Computed values

Calculations on orthorhombic Mn3YLa2O9 [No. 62] with r2SCAN+U yield a calculated electronic band gap of 0.1 eV.
Calculations on tetragonal WVGaO6 [No. 102] with DFT (PBE) yield a calculated electronic band gap of 0.0 eV.
Calculations on trigonal AgCsCl2 [No. 152] with hybrid DFT (HSE06) yield a calculated electronic band gap of 3.9 eV. Measurements on AgCsCl2 (Cmcm) find an optical gap of 4.38 eV (powder, indirect, microcrystals grown with NaCl additive (Na/Ag = 0.5), Tauc plot).
Calculations on trigonal Y2GeCl2 [No. 164] with HSEsol yield a calculated electronic band gap of 0.4 eV.